GaSiTe glass (atomic ratio Ga:Si:Te = 8:23:69)
functional: r²SCAN with HSE06's shift
remark: a learned potential made the glass; this method failed a lab check: Tauc gap, between like materials
calculated Tauc gap: 1.034 eV